Calculated properties

formula; space group; case; theory; remark; theoretical smallest direct gap [eV]; expt.
Mg2S4Sn; Fd-3m; -; SCAN0; -; 2.438; Mg2S4Sn (orthorhombic, Pnma): band gap = 2.05 eV (approximate)
LN-type O3SnZn; -; uniaxially strained by +3.6% along [1-100]; GLLB-SC; -; 3.043; unstrained O3SnZn (R3c): band gap = 3.4 eV
GeP4Pd2Si5; P1; uniaxially strained by -1.5% along [010]; rev-vdW-DF2; doubtful: the gap is so narrow that the bands may be crossed or inverted; 0.894; -
SrLa2SnO6; R-3; -; DSH; -; 6.978; -